Computed values

With r2SCAN, we obtain for ScAg₂ in Cmcm an EFG Vzz (Sc) of 0.73 ×10²¹ V/m², an electric field gradient asymmetry η at the scandium nucleus of 0.46, an abs(CQ) for Sc of 3.89 MHz and a Sc NQR frequency ν_NQR (highest line) of 0.816 MHz.

Calculations on Ba₂CaAl₂Sb₄ in C2/m with r2SCAN+rVV10 yield an EFG Vzz (Ba) of -1.43 ×10²¹ V/m², an electric field gradient asymmetry η at the barium nucleus of 0.32, an abs(CQ) for Ba of 8.14 MHz, a Ba NQR frequency ν_NQR (highest line) of 4.14 MHz, an EFG Vzz (Ca) of 3.00 ×10²¹ V/m² and an electric field gradient asymmetry η at the calcium nucleus of 0.04.

Calculations on CaZrSb2 in R3m with r2SCAN+rVV10 yield an EFG Vzz (Ca) of -1.67 ×10²¹ V/m², an electric field gradient asymmetry η at the calcium nucleus of 0.00, an abs(CQ) for Ca of 1.65 MHz, a Ca NQR frequency ν_NQR (highest line) of 0.353 MHz, an EFG Vzz (Zr) of -3.29 ×10²¹ V/m² and an electric field gradient asymmetry η at the zirconium nucleus of 0.00.

Calculations on Cu₂AsSe₂S in Cmc2₁ with r2SCAN yield an EFG Vzz (Cu) of -2.69 ×10²¹ V/m², an electric field gradient asymmetry η at the copper nucleus of 0.93, an abs(CQ) for Cu of 14.3 MHz, a Cu NQR frequency ν_NQR (highest line) of 8.11 MHz, an EFG Vzz (As) of -14.6 ×10²¹ V/m² and an electric field gradient asymmetry η at the arsenic nucleus of 0.09.

With r2SCAN, we obtain for Zr₄NiC₃ in P6₃/mmc an EFG Vzz (Ni) of 3.10 ×10²¹ V/m², an electric field gradient asymmetry η at the nickel nucleus of 0.00, an abs(CQ) for Ni of 12.1 MHz and a Ni NQR frequency ν_NQR (highest line) of 6.06 MHz.

With r2SCAN+rVV10, we obtain for Cs₂KInSb₂ in Ibam an EFG Vzz (Sb) of -26.1 ×10²¹ V/m², an electric field gradient asymmetry η at the antimony nucleus of 0.16, an abs(CQ) for Sb of 342 MHz and a Sb NQR frequency ν_NQR (highest line) of 102 MHz.

Calculations on LaHgO₂Cl in P2₁/m with r2SCAN yield an EFG Vzz (La) of -17.7 ×10²¹ V/m², an electric field gradient asymmetry η at the lanthanum nucleus of 0.10, an abs(CQ) for La of 88.4 MHz, a La NQR frequency ν_NQR (highest line) of 18.9 MHz, an EFG Vzz (Cl) of 3.26 ×10²¹ V/m² and an electric field gradient asymmetry η at the chlorine nucleus of 0.65.

With r2SCAN, we obtain for Zn₂GaAl₂ in C2/m an EFG Vzz (Zn) of -3.19 ×10²¹ V/m², an electric field gradient asymmetry η at the zinc nucleus of 0.19, an abs(CQ) for Zn of 9.40 MHz, a Zn NQR frequency ν_NQR (highest line) of 2.80 MHz, an EFG Vzz (Ga) of -6.11 ×10²¹ V/m² and an electric field gradient asymmetry η at the gallium nucleus of 0.94.